Calculated properties

Within HSE06 on r²SCAN+rVV10 geometries, an isolated GaN(0001) slab of 4 cation planes built from the P6_3mc wurtzite phase (bare, faces named by its polarization as cut) (remark: not checked against measurements; the film left that phase as it relaxed, and what it became depends on the search) is found to have an excess energy per surface area (mean of both faces, relative to the crystal) of 2.259 J/m², an energy relative to the bulk wurtzite (P63mc) phase of 619.2 meV per cation and a vacuum level at the polarization's positive face minus that at its negative face of 0.01 eV.

a free-standing (001) film of 8 cation layers cut from polar orthorhombic (Pca21) Hf0.5Zr0.5O2 (polar axis c, Hf and Zr in alternate planes, with 2 H2O taken up on each face per 26 Å² cell, faces named by its polarization as cut) was studied in r²SCAN+rVV10 (remark: not checked against measurements; the film left that phase as it relaxed, and what it became depends on the search), where its excess energy per surface area (mean of both faces, relative to the crystal and free H2O at 0 K) equals -0.116 J/m² and its energy relative to the bulk monoclinic (P21/c) phase and free H2O at 0 K equals 15.5 meV per cation.

Within r²SCAN on r²SCAN+rVV10 geometries, a (-201)-oriented freestanding β-Ga2O3 (C2/m) film 4 cation layers thick (hkl relative to a 12.2 Å × 3.0 Å × 5.8 Å cell, unpassivated) (remark: not checked against measurements; the film left that phase as it relaxed, and what it became depends on the search) is found to have an excess energy per surface area (mean of both faces, relative to the crystal) of 1.100 J/m², an energy relative to the bulk β (C2/m) phase of 385.0 meV per cation and a magnitude of the difference between its faces' vacuum levels of 0.00 eV.

a freestanding HfO2 membrane with (011) faces and 4 cation layers, derived from the polar oIII polymorph (Pca2_1) (polar axis ∥ c, 1×2 cell (74 Å²), 1 O²⁻ per cell adsorbed on the (+) face and as many removed from the (−) face, signs from as-cut P) was studied in LDA on r²SCAN+rVV10 geometries (remark: not checked against measurements; the film left that phase as it relaxed, and what it became depends on the search), where its excess energy per surface area (mean of both faces, relative to the crystal) equals 1.671 J/m², its energy relative to the bulk monoclinic (P21/c) phase equals 1016.8 meV per cation, its energy change from the bare film (per pair of charges put on the faces, negative if favorable) equals -3.031 eV and its vacuum level at the polarization's positive face minus that at its negative face equals 0.73 eV.

Within PBEsol on r²SCAN+rVV10 geometries, a freestanding ZrO2 membrane with (101) faces and 10 cation layers, derived from the polar oIII polymorph (Pca2_1) (bare slab, polar direction along c, face labels follow the polarization of the bulk-truncated structure) (remark: not checked against measurements; the film left that phase as it relaxed, and what it became depends on the search) is found to have an excess energy per surface area (mean of both faces, relative to the crystal) of 1.546 J/m², an energy relative to the bulk monoclinic (P21/c) phase of 410.1 meV per cation and a vacuum level at the polarization's positive face minus that at its negative face of -0.01 eV.